Compound & Functional & Remark & Substitution energy E$_{sub}$ (Sc on the Si site, elemental solid reference states) [eV] & Segregation energy E$_{seg}$ with respect to the same type of site at a depth of 4.5 Å (negative if this site is favoured) [eV] \\
\hline
Sc substituted for a single top-layer Si atom at the Mo/Si-terminated (110) face of the tetragonal phase of MoSi$_2$ & RPBE on rescaled rev-vdW-DF2 geometries & the same calculation in rev-vdW-DF2 missed its lab check on pure metals & -0.32 & -1.57 \\